Q: What does r²SCAN give for CaZn3O4 [Cm]?
A: The electronic permittivity is 4.01, the ionic permittivity is 5.11, the refractive index is 2.00, the birefringence is 0.032, the reflectance below the gap is 0.111 and the electronic polarisability is 12.5 Å³ per formula unit.

Task: estimate the r²SCAN result for BaZn(BO3)F [P-6].
Answer: electronic permittivity 2.90, ionic permittivity 6.92, refractive index 1.70, birefringence 0.045, reflectance below the gap 0.068 and electronic polarisability 8.82 Å³ per formula unit